DFT results

According to r²SCAN, SrRu2O4 (space group I41/amd) has a volume of 12.3 Å³/atom.